Simulation summary

[RPBE//r²SCAN+rVV10] clean GaP(110), reaction Zn (adatom) + Ga (top layer) → Zn (top layer) + Ga (adatom) (incorporation of an adatom), 1.25 nm² cell (remark: not checked against measurements): incorporation energy, negative if favourable = -0.22 eV
[HSE06-D3(BJ)//r²SCAN+rVV10] clean arsenic-terminated silicon (001) surface, 2×1, reaction S (adatom) + As (top layer) → S (top layer) + As (adatom) (incorporation of an adatom), 2.36 nm² surface cell (remark: not checked against measurements; includes a rearrangement of the surface): incorporation energy (negative if favourable) = 0.66 eV